First-principles data

crystal, system, method, remark, result
amorphous 1:3:2 indium-gallium-zinc oxide, "O atom (bonded to 1 Ga and 2 Zn; to 1 In, 1 Ga and 2 Zn without the defect; 2.64 Å from the defect) at interstitial H (charge +1; as a hydroxyl; nearest metals Zn at 2.4 Å, Zn at 2.5 Å, In at 2.6 Å, Zn at 2.7 Å and Zn at 3.0 Å)", LAK on r²SCAN geometries, such values missed their lab check; a learned potential made the glass, quadrupole coupling C_Q of ¹⁷O 4.16 MHz
"(Ca, Ge) co-doped layered hexagonal GaN with 8.33% Ca and 8.33% Ge on the cation sites, layers held flat", "zero pressure, one Ga40Ca4Ge4N48 SQS", r²SCAN+rVV10, not checked against measurements, lattice constant a 3.371 Å; lattice constant c 4.617 Å